Computed values

At the optB88-vdW//rev-vdW-DF2 level, BHCl(ads) → BH(ads) + Cl(ads) on the Ru(0001) surface (remark: the same calculation in rev-vdW-DF2 missed its lab check) shows an activation barrier relative to the adsorbed reactant of 0.37 eV.

At the RPBE//rev-vdW-DF2 level, the transformation of surface-bound Cp into surface-bound CHCHCHCHCH on Mo(110) shows an activation barrier relative to the adsorbed reactant of 0.69 eV.